Simulation summary

According to r2SCAN meta-GGA, Ba2PtSn3 (No. 69) has a mean Ba Bader volume of 29.7 Å3, a mean Pt Bader volume of 34.3 Å3 and a mean Sn Bader volume of 35.0 Å3.
At the r2SCAN+U+rVV10 shifted to the HSE06 gap level, Rb4NiSbCl12 (No. 65) shows a theoretical offset of the absorption onset above the band gap of 0.07 eV, a threshold energy for direct absorption of 10 per micrometer of 1.29 eV, an absorption coefficient at 589 nm from direct transitions of 11 per μm and an ideal solar cell efficiency for a 0.5 μm thick absorber with direct absorption only of 28.0 %.